Simulation summary

cubic perovskite KMgF3; PBEsol+D3(BJ); static εr: 6.5; vs experiment: static permittivity 5.98
ordered CdS0.5Se0.5 in #160; GGA-PBEsol (remark: doubtful); static εr: 10.6